Simulation summary

With r²SCAN+rVV10, we obtain for AgBa4Te3 (space group Pmmm) a total DOS at the Fermi energy calculated with SOC of 0.71 per eV per atom.
Calculations on Cu3Au-type Au3Li with DFT (r2SCAN) yield a heat of formation of -0.37 eV atom⁻¹.
Calculations on AlAu4Mg2Ba (space group R-3m) with DFT (r2SCAN) yield an ε′(633 nm) of -11 and an imaginary part of the dielectric constant at a wavelength of 633 nm of 23.
With r²SCAN+rVV10, we obtain for C5H5ClN4 (space group Cmce) an effective mass of electrons along the crystallographic c axis of 2.4 m₀, an electron effective mass along [100] of 2.9 m₀ and an electron effective mass along b of 8.8 m₀.
Calculations on V3PaO6 (space group R3) with r²SCAN+U yield an opposite-spin valence band edge below the VBM of 0.05 eV and an opposite-spin conduction band edge above the CBM of 0.61 eV.
Calculations on Ruddlesden–Popper Fe2La2SrO7 (space group I4/mmm) with r²SCAN+U yield a CBM effective mass of 11.00 m₀.
With DFT (r2SCAN), we obtain for Ga6AuAc (space group P4/mmm) a density of states at the Fermi level of 0.22 per eV per atom.
Calculations on Sc8Cu2Al (space group C2/m) with DFT (r2SCAN) yield an orbital-resolved DOS at E_F for Sc 3d (eV⁻¹ per Sc atom) of 0.83, an orbital-resolved DOS at E_F for Cu 3d (eV⁻¹ per Cu atom) of 0.089 and an orbital-resolved DOS at E_F for Al 3p (eV⁻¹ per Al atom) of 0.27.
Calculations on VPuTlCl6 (space group P-31c) with r²SCAN+U+rVV10 shifted to the HSE06 gap yield a RI at 589 nm (polarization ⊥ c) of 1.86 and a refractive index along the c axis at 589 nm of 1.80.
Calculations on magnesium scandium selenide spinel with DFT (r2SCAN) yield an electron DOS effective mass of 0.54 m₀, a N_C (300 K) of 9.9e+18 cm^-3, an energy separation to the next conduction band of 0.19 eV, an effective hole mass of 0.85 m₀, a valence band DOS mass of 2.0 m₀ and a valence-band effective DOS at 300 K of 7e+19 cm^-3.
Calculations on Sr4N2S (space group Cmcm) with DFT (r2SCAN) yield a hole effective mass along a of 0.64 m₀, a hole eff. mass (b direction) of 2.4 m₀ and a hole mass parallel to the c-axis of 4.0 m₀.
With r²SCAN+rVV10, we obtain for NbHgCs2Cl6 (space group C2/m) a Cs 5p PDOS per atom integrated over occupied states of 6.0, a Cs 5p-band center vs. VBM (occupied states) of -8.54 eV, a Hg 5d PDOS per atom integrated over occupied states of 10, a Hg 5d-band center vs. VBM (occupied states) of -5.35 eV, a Nb 4d PDOS per atom integrated over occupied states of 3.5 and a Cl 3p PDOS per atom integrated over occupied states of 5.5.